Calculated properties

When CoIr4 (I4/m) is calculated with r2SCAN, at 300 K with vibrations, the volume at 300 K with vibrations by r2SCAN is 13.74 Å³ per atom.
We ran r2SCAN on NaBiTeO6 (P312, No. 149) and found that its magnetic moment is 0.00 μB per atom.
When Cu3Ta7O19 (C2, No. 5) (temperature: 300) is calculated with HSE06, the lattice thermal conductivity in its best direction at 300 K by the Boltzmann equation in HSE06 is 3.26 W/(m K), the mean lattice thermal conductivity with one isotope of each element at 300 K by the Boltzmann equation in HSE06 is 2.85 W/(m K), the share of the heat-carrying phonons' scattering that is by four-phonon collisions at 300 K by the Boltzmann equation in HSE06 is 14.1 %, the free path beyond which half of the heat is carried at 300 K by the Boltzmann equation in HSE06 is 5.9 nm, the lattice thermal conductivity along a at 300 K by the Boltzmann equation in HSE06 is 2.86 W/(m K) and the lattice thermal conductivity along b at 300 K by the Boltzmann equation in HSE06 is 2.66 W/(m K).
Experiment gives In(OH)3 (dzhalindite, Im-3) a density of 4410 kg/m³. When In(OH)3 (R-3, No. 148) is calculated with r2SCAN, the density is 4.35 g/cm³, the energy above competing phases is -25 meV/atom and the cohesive energy is 3.92 eV/atom.
When W4B3 (C2/m) is calculated with Eliashberg theory (on r2SCAN's linear response, with PBEsol's spin-orbit correction), the Sommerfeld coefficient γ in r2SCAN, with any correction for spin-orbit coupling is 13.48 mJ/(mol K²), the superconducting temperature by anisotropic Eliashberg theory in r2SCAN, with any correction for spin-orbit coupling is 8.3 K, the electron-phonon coupling λ is 0.82, the superconducting temperature by isotropic Eliashberg theory is 7.8 K, the spread of the superconducting gap over the Fermi surface in r2SCAN, with any correction for spin-orbit coupling is 42 % and the London penetration depth without defects is 43 nm.
When Nb6V3O11 (C2, No. 5) is calculated with r2SCAN+U, the volume is 11.8 Å³ per atom.
When Nb2MoAl (P42/mmc, No. 131) is calculated with r2SCAN, the shear modulus is 68 GPa and the Young's modulus is 182 GPa.
We ran AMSET without the carriers' screening of phonons (r2SCAN's bands fitted to HSE06's, with spin-orbit coupling) on MgHg3S4 (I-42m, No. 121) (temperature: 900, bands: hse06, carriers: electrons, doping: 19) and found that its mobility of electrons at 900 K by AMSET is 44 cm²/(V s), its mobility of electrons at 900 K by AMSET along the second-best axis is 43 cm²/(V s), its share of polar phonons in the pure crystal's scattering of electrons at 900 K is 96 %, its rate at which polar phonons scatter electrons in the pure crystal at 900 K is 216.4 per ps, its mobility with 10¹⁹ electrons per cm³ at 900 K by AMSET is 39 cm²/(V s) and its conductivity with 10¹⁹ electrons per cm³ at 900 K by AMSET is 63 S/cm.